First-principles data

formula & space group & theory & result \\
\hline
trigonal Al12Au7La2 & P-3, No. 147 & r²SCAN & main component V_zz of the EFG tensor at La -8.77 ×10²¹ V/m²; EFG asymmetry parameter η at the La site 0.00; unsigned quadrupole coupling constant (QCC) of La 43.7 MHz; max. NQR freq. (La) 9.36 MHz \\
monoclinic KRbCsH3 & P21/m, No. 11 & r²SCAN+rVV10 & main component V_zz of the EFG tensor at Cs 1.11 ×10²¹ V/m²; EFG asymmetry parameter η at the Cs site 0.38; unsigned quadrupole coupling constant (QCC) of Cs 0.092 MHz; max. NQR freq. (Cs) 0.019 MHz; main component V_zz of the EFG tensor at Rb -3.08 ×10²¹ V/m²; EFG asymmetry parameter η at the Rb site 0.36 \\
orthorhombic Ac2LiCsO4 & Cmcm, No. 63 & r²SCAN & main component V_zz of the EFG tensor at Cs 8.30 ×10²¹ V/m²; EFG asymmetry parameter η at the Cs site 0.57; unsigned quadrupole coupling constant (QCC) of Cs 0.689 MHz; max. NQR freq. (Cs) 0.143 MHz; main component V_zz of the EFG tensor at Li -0.195 ×10²¹ V/m²; EFG asymmetry parameter η at the Li site 0.77 \\
rhombohedral TiYP2 & R-3m, No. 166 & r²SCAN & main component V_zz of the EFG tensor at Y 0.91 ×10²¹ V/m²; EFG asymmetry parameter η at the Y site 0.00; main component V_zz of the EFG tensor at Ti -1.20 ×10²¹ V/m²; EFG asymmetry parameter η at the Ti site 0.00; unsigned quadrupole coupling constant (QCC) of Ti 7.18 MHz; max. NQR freq. (Ti) 1.54 MHz \\